With DFT-r2SCAN, we obtain for an O atom (bonded to 1 Ga and 2 Zn; to 1 In, 1 Ga and 1 Zn without the defect; 2.18 Å from the defect) at an O vacancy (charge +2; the missing O was bonded to 1 In, 1 Ga and 1 Zn; nearest metals Zn at 2.3 Å, In at 2.6 Å, Ga at 2.7 Å, Zn at 3.2 Å and In at 3.4 Å) in amorphous InGaZnO4 (a-InGaZnO4) (remark: such values missed their lab check; a learned potential made the glass) a quadrupole coupling C_Q of ¹⁷O of 4.57 MHz and a field-gradient asymmetry η of 0.61.